At the r²SCAN level, wurtzite-type Al0.75Sc0.25N substituted with calcium on 18.8% of the cation sites and compensating nitrogen vacancies on 6.25% of the nitrogen sites (unstressed, disorder represented by a single Al27Sc12Ca9N45 quasirandom cell) shows a stiffened longitudinal acoustic velocity along c of 7.66 km s⁻¹.

At the RPBE on rescaled rev-vdW-DF2 geometries level, Sn in place of one Si atom 3.1 Å below the Si-terminated PtSi(011) surface (axes b < a < c) (remark: the same calculation in rev-vdW-DF2 missed its lab check on pure metals) shows a substitution energy E_sub (Sn from solid α-Sn, Si to solid Si) of 0.96 eV and an E_segr from a like site at 5.1 Å depth to this site (negative if exothermic) of -0.03 eV.

According to binary-encounter-Bethe (BEB) theory on Hartree-Fock orbitals with an ωB97M-V threshold, gaseous SiH3(NCO) (name: (isocyanato)silane) (remark: not checked against measurements) has a k_ion (Maxwellian electrons, k_BT = 2 eV) of 1.1e-16 m³/s, a k_ion (Maxwellian electrons, k_BT = 3 eV) of 1.1e-15 m³/s, a k_ion (Maxwellian electrons, k_BT = 5 eV) of 8.4e-15 m³/s and a k_ion (Maxwellian electrons, k_BT = 10 eV) of 4.9e-14 m³/s.

According to rev-vdW-DF2, the elementary step CHC* → C2* + H* on the Ru/Si-terminated (110) surface of RuSi in the CsCl structure type (remark: this method missed its lab check; the surface itself rearranges) has a forward barrier E_a,fwd, referenced to the adsorbed reactant of 1.57 eV.

According to ωB97M-V//r2SCAN+rVV10, the reaction Zn* + CH3CN(g) → Zn(CH3CN)* at a top Zn atom (originally bonded to 4 Cl) on (100) facet of δ-ZnCl2 (A = 1.82 nm² per surface cell) (remark: not checked against measurements) has a reaction energy of the ligand's uptake of -0.48 eV.

According to r²SCAN, Ir in Fm-3m (in tension along [111], other stresses relaxed) has a d(Ir–Ir) (most elongated Ir–Ir bond, tensile strain ε = 0%) of 2.718 Å, a d(Ir–Ir) (most elongated Ir–Ir bond, tensile strain ε = 1%) of 2.734 Å, a d(Ir–Ir) (most elongated Ir–Ir bond, tensile strain ε = 2.5%) of 2.759 Å, a d(Ir–Ir) (most elongated Ir–Ir bond, tensile strain ε = 5%) of 2.801 Å and a d(Ir–Ir) (most elongated Ir–Ir bond, tensile strain ε = 7.5%) of 2.845 Å.

According to PBEsol on HSE06 geometries, Fe on Si's site in 4H-SiC in P63mc (4H polytype, charge +2, spin 1, on the hexagonal site of Si, about C3v symmetry, nucleus: Si with 4 C at 1.87 to 1.92 Å, 3.11 Å from the atom with the most spin, mean of 9 alike) (remark: may be spin-contaminated) has an atomic spin population (Voronoi partitioning) of 0.013 electrons.

According to GGA-PBEsol, the (2 1 -1)-oriented surface of tungsten silicide (C11b structure, unreconstructed, vicinal to (110), second lowest-energy edge termination in PBEsol at midway chemical potentials, whose least coordinated atom is Si with 5 neighbours, with 1 more Si atom per period than the crystal and its terraces would have) (remark: not checked against measurements) has a work function Φ of 5.1 eV.

According to GGA-PBEsol, wurtzite Al0.83Sc0.17N with Gd on 12.5% of the cation sites (stress-free, one quasi-random Al34Sc8Gd6N48 cell) (remark: the same calculation in HSE06 missed its lab check; 4f levels left out) has a computed energy gap (counting any defect levels) of 3.0 eV.

According to transition-state theory on optB88-vdW//r2SCAN+rVV10, the reaction RuCpEt(CO)2 → RuC9H10O2* (in which the surface's Si-N bond parts; RuCpEt(CO)2 = dicarbonyl(cyclopentadienyl)(ethyl)ruthenium) on NH2/NH-terminated amorphous Si3N4 (4.3 NH2/nm², 4.3 NH/nm²) (supercell area 1.16 nm², p_gas = 10 Pa) (remark: r2SCAN+rVV10 missed its lab check on sticking probabilities; its edge-sharing tetrahedra may be unusually reactive; one patch of a glass that a learned potential made; the product can fall back, so it assumes a further step that takes 1 s; the slab has a lower form) has a log10 of net reaction events per site per second at 150 °C, disregarding competing reactions of -6.3, a log10 of net reaction events per site per second at 250 °C, disregarding competing reactions of -7.6, a log10 of net reaction events per site per second at 350 °C, disregarding competing reactions of -8.8 and a log10 of net reaction events per site per second at 450 °C, disregarding competing reactions of -9.7.

According to ωB97M-V//r2SCAN+rVV10, MoO2Cl2 adsorbed on bare anatase TiO2(101) (coverage 0.86 per nm², intact) (remark: not checked against measurements; partly dissociated, with a bond stretched by over 18%) has an E_ad (negative values indicate attraction to the surface) of -1.61 eV.

At the r2SCAN + SOC level, Li5Sn2 in R-3m (r2SCAN structure) shows a Sharvin conductance per unit area through the (0001) plane of 0.286 ×10¹⁵ S/m², a Sharvin conductance per unit area through the (10-10) plane of 0.311 ×10¹⁵ S/m², a Sharvin conductance per unit area through the (11-20) plane of 0.305 ×10¹⁵ S/m² and a Sharvin conductance per unit area through the (10-11) plane of 0.313 ×10¹⁵ S/m².

According to PBE0-D3(BJ)//ωB97X-D3(BJ), the gas-phase dissociative ionization e⁻ + SiI2 → SiI⁺ + I + 2 e⁻ (remark: not checked against measurements) has a 0 K thermochemical limit for the reaction of 10.21 eV.

According to ωB97M-V//r2SCAN+rVV10, the etch step *AlF3 + *O + HF(g) + HF(g) → *AlF3-F + *O-H + HF(g) (HF splitting its H-F bond over AlF3 and O, with a second HF as the proton's relay) on fluorinated α-Al2O3(0001), with 15.3 bridging F per nm² (A = 1.37 nm² per surface cell) (remark: not checked against measurements) has a pre-reaction coadsorption energy of both molecules, negative when bound of -0.50 eV.

According to r2SCAN+rVV10, the reaction Ni(Me2amd)* + Cl* + H(Me2amd)(g) → Ni(Me2amd)2* + HCl(g) (Me2amd = N,N'-dimethylacetamidinate) at a top Ni atom (originally bonded to 5 Cl) on NiCl2(10-14) (A = 1.44 nm² per surface cell) (remark: not checked against measurements) has a reaction energy of the ligand's uptake of 0.29 eV.

At the LDA level, rutile TiO2 ((100) film strained 50% of the way to the lattice of RhO2, space group Pnnm, the ideal rutile cell's axes) (remark: the same calculation in PBEsol on the r2SCAN+rVV10 structure missed its lab check) shows an ion-clamped dielectric constant in the a direction of 7.70, an ε_∞ along b of 7.62 and a high-frequency dielectric constant along c of 8.91.

According to DLPNO-CCSD(T)/CBS//B3LYP-D4 plus ωB97M-V/SMD solvation with no outer waters, the aqueous equilibrium [NbO(OH)4(H2O)]⁻ + H3PO4 ⇌ [NbO(HPO4)(OH)2(H2O)]⁻ + 2 H2O (ligand, in any protonation state: phosphate) (remark: not checked against measurements, and ωB97M-V/SMD's mean absolute error on binding constants is 8.1 log units) has a log K_eq at 25 °C of 15.7.

According to RPBE, the Σ5 (310)[001] symmetric tilt grain boundary in bcc W (remark: the same calculation in r2SCAN missed its lab check) has a grain boundary energy of 2.120 J/m2.

At the HSE06//r2SCAN+rVV10 level, the removal of one surface atom as HfCl4(g) on hydroxylated monoclinic HfO2(-111), with 2.3 terminal OH and 2.3 bridging OH per nm², after replacing 4.6 OH per nm² by Cl (1.31 nm² cell) (remark: not checked against measurements; an upper bound) shows a ΔE_removal at the most favorable site found, with any ligands drawn from the surface of 6.27 eV.

According to GGA-PBEsol, polar orthorhombic (Pca21) ZrO2 with N on 1.56% of the anion sites and F on 1.56% of the anion sites (stress-free, Zr32O62NF cell, single domain, axis 1 the long one and 3 along the polarization as counted from fluorite) (remark: not checked against measurements) has a piezoelectric stress coefficient e33 of -1.40 C m⁻², a piezoelectric stress coefficient e31 of -1.50 C m⁻², a piezoelectric stress coefficient e32 of -1.72 C m⁻², a piezoelectric stress coefficient e15 of -0.26 C m⁻² and a piezoelectric stress coefficient e24 of 0.74 C m⁻².

According to r2SCAN on r2SCAN+rVV10 geometries, one H2O molecule in low-density a-SiO2 (at the bottleneck of one simulation cell, within a ring of 9 Si and 9 O, centered 2.33 Å from the nearest atom of the unperturbed glass, shortest contact H···O 1.86 Å) (remark: not checked against measurements; the glass is a bond-switching model) has an E_a for permeation (highest transition state on the easiest route through the glass vs. the free gas) of 0.17 eV and a migration energy E_m (deepest site to the peak of the lowest-barrier path across the glass) of 0.45 eV.

At the r2SCAN-D4//ωB97X-D3(BJ) level, the dissociative (e,2e) reaction of gas-phase PdF2 leading to neutral PdF and the F⁺ ion (remark: not checked against measurements; a ground state's spin is unsure) shows a 0 K thermochemical limit for the reaction of 21.02 eV.

At the r²SCAN level, an O atom (neighbours Zn at 1.89 Å (which has 3 O), Zn at 1.99 Å (4 O), Zn at 2.09 Å (4 O), In at 2.17 Å (5 O); 2.84 Å from the defect) at an O vacancy holding one H (charge +1; as H on metal; the missing O was bonded to 1 In, 1 Ga and 1 Zn; nearest metals Ga at 1.8 Å, In at 2.1 Å, Zn at 2.4 Å, In at 3.2 Å and Zn at 3.3 Å) in a-In–Ga–Zn–O with cation ratio In:Ga:Zn = 4:2:3 (remark: not checked against measurements; a learned potential made the glass; without the cell's charged background, about 0.2 eV higher per unit of positive charge; with the core hole its sign may differ) shows an initial-state chemical shift of the O 1s binding energy from its mean in the defect-free film of 0.23 eV and an O 1s binding energy shift in the initial-state approximation, relative to the same atom without the defect of 0.38 eV.

At the optB88-vdW//rev-vdW-DF2 level, the reaction Al(CH3)3* → Al(CH3)2* + CH3* on Al/Ni-terminated NiAl(110) precovered with 22.4 Ni per nm² (0.94 nm² cell) (remark: the same calculation in rev-vdW-DF2 missed its lab check on clean surfaces' barriers; the surface itself rearranges) shows a saddle-point energy with respect to the gaseous reactant of -2.09 eV and a transition-state energy relative to that on the clean surface, both referenced to the gas phase of -1.36 eV.

According to RPBE//rev-vdW-DF2, the reaction N2* → 2 N* on Si-terminated NiSi2(111) (remark: the surface itself rearranges; a much lower path may exist) has a forward barrier E_a,fwd, referenced to the adsorbed reactant of 3.25 eV and a saddle-point energy with respect to the gaseous reactant of 3.29 eV.

According to r2SCAN+rVV10, the reaction CoCp(CO)2 → Co(C5H5)(CO)* + CO* (dissociative adsorption) on clean Rh(111) (lateral cell area of 0.99 nm²) (remark: r2SCAN+rVV10's magnetism here may be an artefact) has a TS bond length of the Co–C bond that is cleaved of 2.27 Å and a lower bound on the imaginary frequency of the transition state of 147 cm-1.

According to r2SCAN + SOC, NaTl-type LiCd in Fd-3m (r²SCAN geometry) has a Sharvin conductance per unit area through the (001) plane of 0.742 ×10¹⁵ S/m², a Sharvin conductance per unit area through the (110) plane of 0.722 ×10¹⁵ S/m² and a Sharvin conductance per unit area through the (111) plane of 0.748 ×10¹⁵ S/m².

At the HSE level, F replacing O in hexagonal lanthanum(III) oxide in P-3m1 (1a site, nearest neighbours 6 La + 6 O, d_avg = 2.94 Å) (remark: this charge state isn't settled) shows a F–La nearest-neighbour bond length for charge -1 of 2.78 Å and a magnitude of the F displacement from its lattice site for defect charge -1 of 0.00 Å.

At the optB88-vdW//r2SCAN+rVV10 level, the reaction O-H* + Hf(OtBu)4 → O-Hf(OtBu)3* + tBuOH (Hf(OtBu)4 = tetrakis(tert-butoxo)hafnium) on OH-covered Cu2O(100) (5.6 bridging OH per nm²), a model for native Cu oxide (slab cell with a surface area of 1.43 nm²) (remark: r2SCAN+rVV10 missed its lab check on barriers; crowded by its periodic images; includes a rearrangement of the surface) shows a surface reaction barrier starting from the adsorbed state of 0.37 eV.

According to B2GP-PLYP-D3(BJ)//ωB97X-D3(BJ), the gas-phase dissociative ionization e⁻ + RhCp(CO)(PH3) → RhCp(CO)⁺ + PH3 + 2 e⁻ (remark: not checked against measurements) has a 0 K thermochemical limit for the reaction of 9.17 eV.

According to PBE0-D3(BJ), gaseous TeCl(NHMe) has a coordination bond length Te-Cl, central atom to ligand of 2.373 Å, a coordination bond length Te-N, central atom to ligand of 1.963 Å, a central Te atomic charge from intrinsic atomic orbitals of 0.60 e and a q_Bader(Te), central atom of 0.90 e.

According to PBEsol on HSE06 geometries, Ag replacing Zn in wurtzite zinc(II) oxide in P63mc (charge +1, spin 1, about Cs symmetry, nucleus: Zn with 4 O at 1.95 to 2.03 Å, 3.24 Å from the atom with the most spin) has a quadrupole coupling constant of ⁶⁷Zn of 11.5 MHz and an atomic spin population (Voronoi partitioning) of 0.009 electrons.